Calculated properties

CaY2O4 [Fd-3m]
functional: SevenNet-0 (machine-learned potential)
mean atomic volume: 16 Å³/atom

2H delafossite copper aluminum dioxide, B-on-Cu substitution, 1/8 substitution
functional: DFT-r2SCAN
substitutional energy: 2.3 eV

CoPd₂Pt₂ [I4/mmm]
functional: DFT-PBEsol
near-Fermi-level density of states (DOS, window half-width ≈ 0.2 eV): 1.184 states/eV per atom
spin polarisation in the vicinity of the Fermi level: -20.14 %
polycrystalline shear modulus in the Voigt-Reuss-Hill approximation: 93.17 GPa
E_Hill: 247.1 GPa
elastic stiffness coefficient c11: 426.5 GPa
elastic stiffness coefficient c12: 119.1 GPa

Cs₂SnTe₄Zn [I4̄2m]
functional: PET-OMat-S (machine-learned potential)
B_0: 14 GPa